Computed values

CsGaSe2 in C2/c, monoclinic, (100) surface, 10.5-Å-thick slab by r2SCAN+SOC -> VBM depth below vacuum 4.97 eV
HfTa in Pm-3m, cubic by r²SCAN -> D_calc 15.04 g cm⁻³, mean nearest-neighbour (NN) spacing 2.954 Å, average distance from Ta to its 8 nearest neighbors 2.954 Å, average distance from Hf to its 8 nearest neighbors 2.954 Å